{"formula": "AlSb(110) (F-43m) on CaMg2Sb2(10-11) (P-3m1)", "xc": "r2SCAN+rVV10 with HSE06 band edges", "valence-band offset (AlSb minus CaMg2Sb2) [eV]": -0.150, "conduction-band offset (AlSb minus CaMg2Sb2) [eV]": 0.230}